First-principles data

rhombohedral WMo in R-3m, No. 166; LDA; volume 15.6 Å³/atom
As4Se3S3, sheet, +2% uniaxial strain along a shortest lattice vector; HSE06; theoretical smallest direct gap 3.120 eV
monoclinic PtBrCl in Cc, No. 9, +0.5% (010) biaxial strain; LDA; hole mass (harmonic mean over directions) 1.289 m_e
rhombohedral In$_2$TeS in R-3m, No. 166; SCAN; density of states within about 0.2 eV of the Fermi level 0.484 states/eV per atom; mean Fermi velocity 7.117 10⁵ m/s
RuCoNi2Si8 in R3m; SevenNet-0 (machine-learned potential); shear modulus (Hill average) 15.13 GPa; Young's modulus (Hill average) 44.00 GPa; elastic constant C11 177.6 GPa; elastic constant C12 145.4 GPa; elastic constant C13 148.2 GPa; elastic constant C33 200.7 GPa
tetragonal Cd$_2$SO in P4/mmm, No. 123, (110) in-plane biaxial strain of +1%, no out-of-plane cell relaxation; r2SCAN; energy relative to the unstrained cell 2.395 meV/atom; mean in-plane stress, positive in tension 2.226 GPa
trigonal Mg$_3$SeTe$_2$ in P3m1, No. 156, -1% (0001) biaxial strain; HSE06@PBE; theoretical band gap 2.64 eV
tetragonal KLaSn$_2$O$_6$ in P4/mmm, No. 123, +0.5% (110) biaxial strain; LDA; energy relative to the unstrained cell 0.555 meV/atom; mean in-plane stress, positive in tension 1.601 GPa
InS, 2D sheet, cell parameters taken from InSe; r2SCAN; theoretical band gap 2.19 eV
rhombohedral ZnCl$_2$ in R-3m, No. 166; GW (G₀W₀@PBE); theoretical smallest direct gap 6.372 eV
orthorhombic Y$_3$LiAg$_2$Mg$_3$ in Amm2, No. 38; r2SCAN; density of states within about 0.2 eV of the Fermi level 0.863 states/eV per atom
rhombohedral Zr$_5$Al$_2$C$_3$ in R-3m, No. 166, -0.8% (11-20) biaxial strain; AM05; theoretical band gap 0.00 eV